r2SCAN, harmonic gives Hf₂N [P4₂/mnm] an upper limit of the r2SCAN phonon spectrum of 562 cm^-1, a r2SCAN frequency of the softest cell-doubling mode (imaginary shown as negative) of 71 cm^-1 and a top-to-bottom frequency ratio of the lowest-lying gap in the r2SCAN phonon spectrum (set to 1 in the absence of a gap) of 2.104.

r2SCAN+rVV10 gives a PbO(0 1 0) slab [Cmcm] a surface energy per unit area of 0.16 J/m2.